Calculations on As_Al in zinc-blende AlSb with DD-RSH-CAM (remark: a charge may not be stable; a further charge may be stable) yield a maximum stable charge state, q_max of 2 e and a lowest thermodynamically stable charge state of -2 e.

With r2SCAN with HSE06 band edges, we obtain for Cr_Ba in tetragonal TiBaO3 [P4mm, tetragonal] (remark: the perfect host is probably unstable at 0 K; a further charge may be stable; this method missed its lab check) a maximum stable charge state, q_max of 4 e and a lowest thermodynamically stable charge state of 0.00 e.

Calculations on Ta_Al in alpha-AlF3 with HSE yield a maximum stable charge state, q_max of 2 e and a lowest thermodynamically stable charge state of -2 e.

Calculations on B_Se in 2H-WSe2 with r2SCAN+rVV10 with HSE06 band edges yield a maximum stable charge state, q_max of 0.00 e and a lowest thermodynamically stable charge state of -1 e.

Calculations on B_Mg in rock-salt MgO with DD-RSH-CAM (remark: this method missed its lab check) yield a maximum stable charge state, q_max of 1 e and a lowest thermodynamically stable charge state of -1 e.

With r2SCAN+rVV10 with HSE06 band edges, we obtain for F_As in zinc-blende InAs (remark: a charge may not be stable; a further charge may be stable; a lower state may be missing; this method missed its lab check) a maximum stable charge state, q_max of 2 e.

Calculations on W_Zn in GaInZnO4 [R3m, rhombohedral] with r2SCAN with HSE06 band edges (remark: a further charge may be stable) yield a maximum stable charge state, q_max of 4 e and a lowest thermodynamically stable charge state of 2 e.

Calculations on interstitial Ru in rutile GeO2 [P42/mnm] with r2SCAN with HSE06 band edges (remark: a further charge may be stable; a lower state may be missing) yield a maximum stable charge state, q_max of 4 e and a lowest thermodynamically stable charge state of 0.00 e.